Computed values

HfZrTi$_{2}$O$_{8}$ in #6 was studied in DFT-HSE06, where its theoretical energy band gap equals 4.32 eV.